Task: estimate the r2SCAN, without spin-orbit coupling, at 300 K result for LaAgO2 in R-3m.
Answer: DOS effective mass of electrons m_de 0.82 m_e and DOS effective mass m_d* for holes 17.98 m_e

Task: estimate the r2SCAN+rVV10 result for Sr2BiTaO6 in P2_1/c, #14.
Answer: DOS effective mass of electrons m_de 0.56 m_e, DOS effective mass m_d* for holes 1.02 m_e, smallest splitting between the lowest and next conduction bands near the conduction band minimum 0.22 eV, lightest principal electron mass 0.51 m_e, electron effective mass in the heaviest direction 0.70 m_e and energy separation between the CBM and the opposite-spin conduction band edge 0.00 eV

Task: estimate the r2SCAN+rVV10 result for Tl2Al(BO3)3 in C2/c, #15.
Answer: DOS effective mass of electrons m_de 0.56 m_e, DOS effective mass m_d* for holes 5.69 m_e, smallest splitting between the lowest and next conduction bands near the conduction band minimum 0.75 eV, lightest principal electron mass 0.46 m_e, electron effective mass in the heaviest direction 0.86 m_e and energy separation between the CBM and the opposite-spin conduction band edge 0.00 eV

Q: What does r²SCAN give for cubic perovskite strontium metasilicate?
A: The DOS effective mass of electrons m_de is 0.34 m_e, the DOS effective mass m_d* for holes is 4.28 m_e, the smallest splitting between the lowest and next conduction bands near the conduction band minimum is 2.62 eV, the lightest principal electron mass is 0.34 m_e, the electron effective mass in the heaviest direction is 0.34 m_e and the energy separation between the CBM and the opposite-spin conduction band edge is 0.00 eV.

Q: What does r2SCAN, without spin-orbit coupling, at 300 K give for Cs8Zn11GeS16 in P1, #1?
A: The DOS effective mass of electrons m_de is 0.84 m_e and the DOS effective mass m_d* for holes is 6.81 m_e.

Task: estimate the r2SCAN, without spin-orbit coupling, at 300 K result for SbO(AsO4) in P2_12_12_1, #19.
Answer: DOS effective mass of electrons m_de 0.43 m_e and DOS effective mass m_d* for holes 12.93 m_e

Task: estimate the r2SCAN+rVV10 result for AlGeAsO6 in P4_2nm, #102.
Answer: DOS effective mass of electrons m_de 0.35 m_e, DOS effective mass m_d* for holes 1.37 m_e, smallest splitting between the lowest and next conduction bands near the conduction band minimum 1.42 eV, lightest principal electron mass 0.33 m_e, electron effective mass in the heaviest direction 0.38 m_e and energy separation between the CBM and the opposite-spin conduction band edge 0.00 eV

Task: estimate the r2SCAN+rVV10 result for rutile-type zirconia.
Answer: DOS effective mass of electrons m_de 2.36 m_e, DOS effective mass m_d* for holes 1.92 m_e, smallest splitting between the lowest and next conduction bands near the conduction band minimum 0.00 eV, lightest principal electron mass 0.84 m_e, electron effective mass in the heaviest direction 1.06 m_e and energy separation between the CBM and the opposite-spin conduction band edge 0.00 eV

Q: What does r2SCAN+rVV10 give for SiBAsO6 in P2_12_12_1, #19?
A: The DOS effective mass of electrons m_de is 0.71 m_e, the DOS effective mass m_d* for holes is 11.18 m_e, the smallest splitting between the lowest and next conduction bands near the conduction band minimum is 0.32 eV, the lightest principal electron mass is 0.69 m_e, the electron effective mass in the heaviest direction is 0.78 m_e and the energy separation between the CBM and the opposite-spin conduction band edge is 0.00 eV.

Task: estimate the a calculation of effective masses (r2SCAN on HSE06's structure, without spin-orbit coupling) result for LiGa3O2N2 in Pmc21.
Answer: DOS effective mass of electrons m_de 0.27 m_e, DOS effective mass m_d* for holes 2.06 m_e, average hole effective mass 0.98 m_e, smallest splitting between the lowest and next conduction bands near the conduction band minimum 1.69 eV, lightest principal electron mass 0.26 m_e and electron effective mass in the heaviest direction 0.32 m_e

Q: What does r²SCAN give for Pb3O2(OH)2·H2O in P42/nmc?
A: The DOS effective mass of electrons m_de is 1.48 m_e, the DOS effective mass m_d* for holes is 14.51 m_e, the average effective mass of holes with the r²SCAN functional is 5.53 m_e, the smallest splitting between the lowest and next conduction bands near the conduction band minimum is 0.00 eV, the lightest principal electron mass is 0.60 m_e and the electron effective mass in the heaviest direction is 0.61 m_e.

Q: What does r²SCAN give for Pb4Al2O7 in P-3, #147?
A: The DOS effective mass of electrons m_de is 0.63 m_e, the DOS effective mass m_d* for holes is 0.53 m_e, the average effective mass of holes with the r²SCAN functional is 0.54 m_e, the smallest splitting between the lowest and next conduction bands near the conduction band minimum is 1.65 eV, the lightest principal electron mass is 0.35 m_e and the electron effective mass in the heaviest direction is 0.53 m_e.

Task: estimate the r2SCAN+rVV10, without spin-orbit coupling, at 300 K result for tetragonal silicon disulfide.
Answer: DOS effective mass of electrons m_de 0.49 m_e and DOS effective mass m_d* for holes 3.09 m_e

Task: estimate the r²SCAN result for CsIrAs2Se6 in C2/m, #12.
Answer: DOS effective mass of electrons m_de 0.72 m_e, DOS effective mass m_d* for holes 1.72 m_e, average effective mass of holes with the r²SCAN functional 1.12 m_e, smallest splitting between the lowest and next conduction bands near the conduction band minimum 0.43 eV, lightest principal electron mass 0.17 m_e and electron effective mass in the heaviest direction 1.83 m_e

Q: What does r2SCAN+rVV10, without spin-orbit coupling, at 300 K give for Be3TeSe2 in Cmc2_1, #36?
A: The DOS effective mass of electrons m_de is 0.69 m_e and the DOS effective mass m_d* for holes is 0.88 m_e.

Task: estimate the a calculation of effective masses (r2SCAN on HSE06's structure, without spin-orbit coupling) result for ZnThN2 in P3m1, #156.
Answer: DOS effective mass of electrons m_de 0.38 m_e, DOS effective mass m_d* for holes 2.98 m_e, average hole effective mass 0.75 m_e, smallest splitting between the lowest and next conduction bands near the conduction band minimum 2.04 eV, lightest principal electron mass 0.33 m_e and electron effective mass in the heaviest direction 0.55 m_e

Task: estimate the r2SCAN, without spin-orbit coupling, at 300 K result for Cs3AuI2 in P-3m1, #164.
Answer: DOS effective mass of electrons m_de 0.56 m_e and DOS effective mass m_d* for holes 8.64 m_e

Task: estimate the a calculation of effective masses (r2SCAN on HSE06's structure, without spin-orbit coupling) result for Pb2HfO4 in P42/mbc.
Answer: DOS effective mass of electrons m_de 0.60 m_e, DOS effective mass m_d* for holes 3.04 m_e, average hole effective mass 1.33 m_e, smallest splitting between the lowest and next conduction bands near the conduction band minimum 0.66 eV, lightest principal electron mass 0.31 m_e and electron effective mass in the heaviest direction 0.86 m_e

Q: What does r²SCAN give for Cu2ZnSiSeS3 in Cm, #8?
A: The DOS effective mass of electrons m_de is 0.22 m_e, the DOS effective mass m_d* for holes is 1.55 m_e, the smallest splitting between the lowest and next conduction bands near the conduction band minimum is 0.62 eV, the lightest principal electron mass is 0.21 m_e, the electron effective mass in the heaviest direction is 0.28 m_e and the energy separation between the CBM and the opposite-spin conduction band edge is 0.00 eV.

Task: estimate the r2SCAN+rVV10, without spin-orbit coupling, at 300 K result for gallium(III) sulfide in P-3c1, #165.
Answer: DOS effective mass of electrons m_de 0.43 m_e and DOS effective mass m_d* for holes 4.43 m_e

Task: estimate the r²SCAN result for GaClF2 in P4/ncc, #130.
Answer: DOS effective mass of electrons m_de 0.47 m_e, DOS effective mass m_d* for holes 6.01 m_e, smallest splitting between the lowest and next conduction bands near the conduction band minimum 1.17 eV, lightest principal electron mass 0.40 m_e, electron effective mass in the heaviest direction 0.53 m_e and energy separation between the CBM and the opposite-spin conduction band edge 0.00 eV

Task: estimate the r2SCAN+rVV10 result for Mg9CdZn10O20 in Pm.
Answer: DOS effective mass of electrons m_de 0.31 m_e, DOS effective mass m_d* for holes 4.11 m_e, smallest splitting between the lowest and next conduction bands near the conduction band minimum 0.89 eV, lightest principal electron mass 0.31 m_e, electron effective mass in the heaviest direction 0.32 m_e and energy separation between the CBM and the opposite-spin conduction band edge 0.00 eV

Q: What does a calculation of effective masses (r2SCAN on HSE06's structure, without spin-orbit coupling) give for beryllium silicon nitride in Pmc2_1, #26?
A: The DOS effective mass of electrons m_de is 0.76 m_e, the DOS effective mass m_d* for holes is 3.23 m_e, the average hole effective mass is 1.81 m_e, the smallest splitting between the lowest and next conduction bands near the conduction band minimum is 2.00 eV, the lightest principal electron mass is 0.35 m_e and the electron effective mass in the heaviest direction is 0.60 m_e.

Q: What does r2SCAN+rVV10 give for Sn(SO4)(SeO4) in P-3, #147?
A: The DOS effective mass of electrons m_de is 0.70 m_e, the DOS effective mass m_d* for holes is 19.33 m_e, the smallest splitting between the lowest and next conduction bands near the conduction band minimum is 0.50 eV, the lightest principal electron mass is 0.59 m_e, the electron effective mass in the heaviest direction is 1.24 m_e and the energy separation between the CBM and the opposite-spin conduction band edge is 0.00 eV.

Task: estimate the r²SCAN result for SiC in Pbca.
Answer: DOS effective mass of electrons m_de 0.68 m_e, DOS effective mass m_d* for holes 0.97 m_e, smallest splitting between the lowest and next conduction bands near the conduction band minimum 0.13 eV, lightest principal electron mass 0.35 m_e, electron effective mass in the heaviest direction 0.64 m_e and energy separation between the CBM and the opposite-spin conduction band edge 0.00 eV
In the lab, SiC (phase not stated) shows an electron mass of 0.6 m_e.

Task: estimate the r2SCAN+rVV10, without spin-orbit coupling, at 300 K result for Mg3In2AlP3Se3 in Pmn2_1, #31.
Answer: DOS effective mass of electrons m_de 0.19 m_e and DOS effective mass m_d* for holes 1.35 m_e

Task: estimate the r²SCAN result for Li3Cu2Al5S10 in I-42d.
Answer: DOS effective mass of electrons m_de 0.44 m_e, DOS effective mass m_d* for holes 8.56 m_e, smallest splitting between the lowest and next conduction bands near the conduction band minimum 0.00 eV, lightest principal electron mass 0.37 m_e, electron effective mass in the heaviest direction 0.64 m_e and energy separation between the CBM and the opposite-spin conduction band edge 0.00 eV

Task: estimate the a calculation of effective masses (r2SCAN on HSE06's structure, without spin-orbit coupling) result for In4Sn3O12 in P-1, #2.
Answer: DOS effective mass of electrons m_de 0.20 m_e, DOS effective mass m_d* for holes 10.72 m_e, average hole effective mass 9.66 m_e, smallest splitting between the lowest and next conduction bands near the conduction band minimum 2.08 eV, lightest principal electron mass 0.20 m_e and electron effective mass in the heaviest direction 0.21 m_e

Q: What does r2SCAN+rVV10 give for GaSnF7 in P2_1, #4?
A: The DOS effective mass of electrons m_de is 0.45 m_e, the DOS effective mass m_d* for holes is 12.92 m_e, the smallest splitting between the lowest and next conduction bands near the conduction band minimum is 2.41 eV, the lightest principal electron mass is 0.44 m_e, the electron effective mass in the heaviest direction is 0.47 m_e and the energy separation between the CBM and the opposite-spin conduction band edge is 0.00 eV.

Task: estimate the r2SCAN+rVV10 result for BiTiSbO6 in P312.
Answer: DOS effective mass of electrons m_de 1.11 m_e, DOS effective mass m_d* for holes 0.67 m_e, smallest splitting between the lowest and next conduction bands near the conduction band minimum 0.56 eV, lightest principal electron mass 0.75 m_e, electron effective mass in the heaviest direction 3.51 m_e and energy separation between the CBM and the opposite-spin conduction band edge 0.00 eV

Q: What does r²SCAN give for LaBiGa2O6 in Cmc21?
A: The DOS effective mass of electrons m_de is 0.61 m_e, the DOS effective mass m_d* for holes is 6.58 m_e, the smallest splitting between the lowest and next conduction bands near the conduction band minimum is 0.58 eV, the lightest principal electron mass is 0.50 m_e, the electron effective mass in the heaviest direction is 0.79 m_e and the energy separation between the CBM and the opposite-spin conduction band edge is 0.00 eV.

Q: What does r2SCAN+rVV10 give for CsTbMgTe3 in Cmcm, #63?
A: The DOS effective mass of electrons m_de is 0.75 m_e, the DOS effective mass m_d* for holes is 0.91 m_e, the smallest splitting between the lowest and next conduction bands near the conduction band minimum is 0.20 eV, the lightest principal electron mass is 0.24 m_e, the electron effective mass in the heaviest direction is 1.56 m_e and the energy separation between the CBM and the opposite-spin conduction band edge is 0.00 eV.